Calculations on Si: the Si(001) surface with 1 As, 2 Cl and 2 H added, structure efc700 with PBEsol yield an energy from the start of -0.79 eV.